At the r²SCAN level, Sc4NiGe3 in Pmm2 shows a nearest neighbours (Ni–Ge) of 2.48 Å, a nearest neighbours (Ge–Ge) of 2.58 Å, a nearest neighbours (Sc–Ni) of 2.71 Å and a nearest neighbours (Sc–Ge) of 2.77 Å.